{"formula": "amorphous InGaZnO₄ quenched at 3 K/ps", "case": "10 O atoms (those within 4 Å of the defect) at an O vacancy (charge +2; the missing O was bonded to 2 Ga and 1 Zn; nearest metals Ga at 1.9 Å, Ga at 2.0 Å, Zn at 2.7 Å, Zn at 2.8 Å and Zn at 3.2 Å)", "xc": "DFT (r2SCAN)", "remark": "not checked against measurements; a learned potential made the glass; without the cell's charged background, about 0.2 eV higher per unit of positive charge", "average defect-induced change in the initial-state O 1s binding energy of the same atoms [eV]": 0.31}